{"compound": "Rb2W3O9(TeO3)", "space_group": "P31c", "method": "r2SCAN meta-GGA", "hole mass (in the ab plane) [m_e]": 8.8, "hole mass (along c) [m_e]": 7.0}
{"compound": "Sc5As4P", "space_group": "I4/m", "method": "r2SCAN meta-GGA", "permittivity at 633 nm (ε1)": 8.5, "permittivity at 633 nm (ε2)": 14}
{"compound": "C16H17ClO6", "space_group": "C2", "method": "HSE06 hybrid DFT", "computed band gap [eV]": 4.9}
{"compound": "Ga2Cu2Pt", "space_group": "C2/m", "method": "r2SCAN meta-GGA", "resistivity times mean free path along worst axis [×10⁻¹⁶ Ω m²]": 14.0}